{"compound": "reaction CH₃NH₂* → CH₃* + NH₂* on Al/Cu-terminated η2-CuAl(001) (axes b < c < a)", "method": "rev-vdW-DF2", "r(C···N) of the scissile bond in the transition structure [Å]": 2.15, "ν‡ (magnitude of the imaginary frequency, fixed slab) [cm-1]": 572, "q_Bader(ads) at the TS [e]": -0.62, "ZPE difference between transition state and initial state [eV]": -0.18}
{"compound": "the reaction Me-amd* → CH3CNCH3* + CH3N* on Al/Cu-terminated θ-CuAl2(101)", "system": "Me-amd: N,N'-dimethylacetamidinate", "method": "rev-vdW-DF2", "r(C···N) of the scissile bond in the transition structure [Å]": 2.16, "ν‡ (magnitude of the imaginary frequency, fixed slab) [cm-1]": 232, "q_Bader(ads) at the TS [e]": -2.23, "ZPE difference between transition state and initial state [eV]": -0.13}
{"compound": "elementary step CNH* → NH* + C* on NiAl(100) with Al termination", "method": "rev-vdW-DF2", "r(C···N) of the scissile bond in the transition structure [Å]": 2.26, "ν‡ (magnitude of the imaginary frequency, fixed slab) [cm-1]": 235, "q_Bader(ads) at the TS [e]": -3.36, "ZPE difference between transition state and initial state [eV]": -0.08}